Computed values

| compound | symmetry | functional | volume per atom [Å³/atom] |
|---|---|---|---|
| YSe<sub>2</sub> (yttrium diselenide) | P4/nmm, No. 129 | DFT-LDA | 21.5 |